Q: What does r²SCAN ΔSCF on r²SCAN+rVV10 geometries give for a surface Hf atom (bonded to 6 O, and to O of the adsorbate; 1.8 Å below the adsorbate-free surface's top heavy atom; one of 2 alike) beside reacted MeSO3H (split into CH3O3S (on Hf) and H (on O)) on hydroxylated m-HfO2(-111) with terminal and bridging OH coverages of 2.3 and 2.3 nm⁻² (surface coverage 0.76 nm⁻²) (remark: its lab check passed, but had no case like this; its calibration, in a metal, may not carry over; other products may be lower; less sure for a transition metal in a compound)?
A: The hafnium 4f7/2 ionisation energy referred to the adsorbate-free surface's vacuum level after calibration against a single measured line is 21.46 eV.

Q: What does r²SCAN-D4//ωB97X-D3(BJ) give for the splitting of a free BBr2(SH) molecule into neutral BBr(SH) and Br fragments (remark: not checked against measurements)?
A: The bond dissociation energy (BDE) at 0 K is 4.11 eV.

Q: What does LC-ωPBE-D3(BJ)/SMD//B3LYP-D4 give for the cleavage of the Si–O bond by aqueous OH⁻ in the Si(OSiH3)F2-OSiH3 cluster model of SiO2 (3 added explicit waters, c(etchant) = 1 mol/L, along the associative path) (remark: this method missed its lab check)?
A: The ΔG‡ at 25 °C (maximum rise in G from the reactants or any prior minimum) is 68.1 kJ/mol and the log10 of the reaction rate per bond in 1/s from the Eyring equation at 25 °C with 1 M etchant is 0.9.

Q: What does harmonic transition-state theory on optB88-vdW//rev-vdW-DF2 give for WBr2* + H* → WBr* + HBr* on W(110) (remark: the same calculation in rev-vdW-DF2 missed its lab check on barriers; probably too high; only an estimate, as no saddle converged)?
A: The log10 of the forward reaction rate per site in s⁻¹ at unit coverages and 200 °C is -17.2, the log10 of the forward reaction rate per site in s⁻¹ at unit coverages and 300 °C is -11.5, the log10 of the forward reaction rate per site in s⁻¹ at unit coverages and 400 °C is -7.5 and the log10 of the backward rate constant in site⁻¹ s⁻¹ at 300 °C and unit coverages is 9.0.

Task: estimate the DD-PBE0 on HSE06 geometries result for a defect pair of an Al dopant on a Si site and an O interstitial defect in 4H-SiC [P6_3mc, #186] (4H polytype, charge 0, spin 1/2, on the quasi-cubic site of Si, about Cs symmetry, nucleus: Al with 1 O at 1.86 Å and 4 C at 1.93 to 2.36 Å, part of the defect, 2.36 Å from the atom with the most spin) (remark: the isotropic part lacks core polarization).
Answer: ²⁷Al isotropic hyperfine coupling constant -7.85 MHz and axial hyperfine coupling constant b of ²⁷Al with A∥ = a + 2b 0.95 MHz

Q: What does transition-state theory on rev-vdW-DF2 with r²SCAN+rVV10's prefactor give for a single Cu adatom on bare rutile TiO2(110) (remark: the same calculation in r2SCAN+rVV10 missed its lab check on barriers; depends on the slab's thickness)?
A: The adatom hop rate per path along the easy diffusion direction at 25 °C is 2200 s⁻¹, the adatom hop rate per path along the easy diffusion direction at 100 °C is 150000 s⁻¹, the adatom hop rate per path along the easy diffusion direction at 250 °C is 1.8e+07 s⁻¹ and the adatom hop rate per path along the easy diffusion direction at 400 °C is 2.6e+08 s⁻¹.

Task: estimate the HSE06 on r²SCAN geometries result for an O vacancy holding one H (charge 0; as H on metal; the missing O was bonded to 1 In, 1 Ga and 1 Zn; nearest metals In at 1.9 Å, Zn at 2.1 Å, Ga at 2.3 Å, In at 3.3 Å and In at 3.4 Å) in amorphous In-Ga-Zn oxide (In:Ga:Zn = 2:3:1) (remark: not checked against measurements; a learned potential made the glass; it may ionize in a larger cell; this form is never the stable one in HSE06).
Answer: standard deviation of the complete electron paramagnetic resonance line shape from hyperfine coupling to indium, gallium and hydrogen nuclei 142.5 mT, rms EPR linewidth ΔB_rms (whole pattern, In, Ga and H hyperfine structure, top-contributing nucleus left out) 35.8 mT and normalized participation ratio of the spin density (~170-atom cell) 0.021

Q: What does optB88-vdW//rev-vdW-DF2 give for the reaction Ta((CH3)3CNH)N* → TaN* + (CH3)3CNH* on N-terminated ε-TaN(10-11) (remark: this method puts whole depositions too far uphill)?
A: The energy change of the surface reaction, each species adsorbed on its own is -0.15 eV.